Calculated properties

Sn3Pb5O12 [P1] / DFT (PBEsol) / softest optical mode frequency at q = 0 (negative if unstable): 42.79 cm-1
InZn2Sn [Fm-3m] / DFT (r2SCAN) (remark: doubtful) / mean Fermi velocity ⟨v_F⟩: 10.51 10⁵ m/s
WCo4Al3 [I4/mmm] / SevenNet-l3i5 (machine-learned potential) / volume: 12.5 Å3/atom
CuSn₄ [Ccce], +2% uniaxial deformation along [010], cell otherwise fixed / DFT (r2SCAN) (remark: doubtful) / strain energy E_s: 3.136 meV/atom
Ga2BP3 [I-4m2] / DFT (PBEsol) / computed band gap: 0.52 eV
Na2ZnGeS3Te [Cm] / DFT (r2SCAN) / volume: 24.1 Å3/atom
ZrMo₂N₃ [R32] / DFT (PBEsol) / electronic DOS in a window of about ±0.4 eV centered on the Fermi energy: 0.457 states/eV per atom / arithmetic mean of the Voigt and Reuss shear moduli: 156.1 GPa / VRH Young's modulus: 404.8 GPa / elastic tensor component C11: 563.6 GPa / elastic tensor component C12: 221.6 GPa / elastic tensor component C13: 201.6 GPa
Ta₂Co [I4/mcm], -2% isotropic strain within the (001) plane / DFT (r2SCAN) / softest optical mode frequency at q = 0 (negative if unstable): 106.8 cm-1